First-principles data

triclinic CsNa2Cu2Cl6 (P-1) | HSE | calculated energy band gap: 0.4 eV